{"formula": "C12H16CuN2O8", "sg": "No. 2", "xc": "r²SCAN+rVV10", "C24 [GPa]": 1.2, "C25 [GPa]": 4.3, "C26 [GPa]": -3.1, "C34 [GPa]": -2.2, "C35 [GPa]": 36.7, "C36 [GPa]": -4.5}
{"formula": "WMoO6", "sg": "P21/c", "xc": "r2SCAN", "C46 [GPa]": -0.8}
{"formula": "Ag5SeF2", "sg": "No. 8", "xc": "r2SCAN", "C46 [GPa]": 3.9}
{"formula": "C6H8BaN6O8", "sg": "No. 2", "xc": "r²SCAN+rVV10", "C11 [GPa]": 39.1, "C12 [GPa]": 26.2, "C13 [GPa]": 28.1, "C22 [GPa]": 44.6, "C23 [GPa]": 31.1, "C33 [GPa]": 94.2}
{"formula": "SrPd2Ga5", "sg": "No. 71", "xc": "r2SCAN", "C44 [GPa]": 36.2, "C55 [GPa]": 32.6, "C66 [GPa]": 43.2}
{"formula": "Ta2Fe3Pt4", "sg": "C2/m", "xc": "r2SCAN", "C46 [GPa]": 8.4}
{"formula": "CrSnSe3", "sg": "No. 148", "xc": "r²SCAN+rVV10", "C11 [GPa]": 117, "C12 [GPa]": 35.5, "C13 [GPa]": 17.8, "C33 [GPa]": 36.4, "C44 [GPa]": 7.5, "C14 [GPa]": -0.1}
{"formula": "SnOF2", "sg": "Pca21", "xc": "r²SCAN+rVV10", "remark": "elastically unstable", "C11 [GPa]": 161, "C12 [GPa]": 21.3, "C13 [GPa]": 62.8, "C22 [GPa]": 76.2, "C23 [GPa]": 23.0, "C33 [GPa]": 164}
{"formula": "Ni9Ge2S2", "sg": "No. 119", "xc": "r2SCAN", "C11 [GPa]": 264, "C12 [GPa]": 131, "C13 [GPa]": 138, "C33 [GPa]": 248, "C44 [GPa]": 77.5, "C66 [GPa]": 76.4}
{"formula": "ScVTe2O8", "sg": "No. 14", "xc": "r²SCAN+rVV10", "C44 [GPa]": 38.4, "C55 [GPa]": 46.6, "C66 [GPa]": 38.7, "C15 [GPa]": -8.8, "C25 [GPa]": -9.4, "C35 [GPa]": -26.0}
{"formula": "La3Rh2Pt2Ge4", "sg": "No. 71", "xc": "r2SCAN", "C11 [GPa]": 143, "C12 [GPa]": 89.3, "C13 [GPa]": 85.8, "C22 [GPa]": 199, "C23 [GPa]": 106, "C33 [GPa]": 193}
{"formula": "CrCo2", "sg": "No. 63", "xc": "r2SCAN", "C11 [GPa]": 212, "C12 [GPa]": 129, "C13 [GPa]": 40.7, "C22 [GPa]": 336, "C23 [GPa]": 49.5, "C33 [GPa]": 328}
{"formula": "Ba3AlS4Br", "sg": "Pnma", "xc": "r²SCAN+rVV10", "C44 [GPa]": 27.8, "C55 [GPa]": 23.5, "C66 [GPa]": 21.4}
{"formula": "C6H8Cl2N2Pd", "sg": "No. 13", "xc": "r²SCAN+rVV10", "C44 [GPa]": 1.4, "C55 [GPa]": 6.2, "C66 [GPa]": -0.4, "C15 [GPa]": 2.1, "C25 [GPa]": 2.6, "C35 [GPa]": -4.2}
{"formula": "LaB2O4Cl", "sg": "No. 2", "xc": "r2SCAN", "C44 [GPa]": 19.2, "C55 [GPa]": 17.4, "C66 [GPa]": 53.3, "C14 [GPa]": 3.1, "C15 [GPa]": 0.4, "C16 [GPa]": 2.9}
{"formula": "Pd13Si2", "sg": "No. 2", "xc": "r2SCAN", "C11 [GPa]": 231, "C12 [GPa]": 144, "C13 [GPa]": 132, "C22 [GPa]": 224, "C23 [GPa]": 155, "C33 [GPa]": 182}